Computed values

Crystal, Case, Method, Remark, O K-edge onset energy relative to that of the same atom in the defect-free cell [eV], Defect-induced shift of the same atom's O K-edge absorption centroid [eV]
amorphous InGaZnO4, "O atom (neighbours Zn at 1.91 Å (which has 4 O), Zn at 2.06 Å (5 O), In at 2.15 Å (5 O), In at 2.35 Å (6 O); 1.79 Å from the defect) at an O vacancy (charge +2; the missing O was bonded to 1 In, 1 Ga and 1 Zn; nearest metals In at 2.1 Å, Ga at 2.3 Å, Zn at 2.4 Å, In at 3.0 Å and In at 3.4 Å)", r²SCAN with a full core hole, such values missed their lab check; a learned potential made the glass, -0.21, -0.20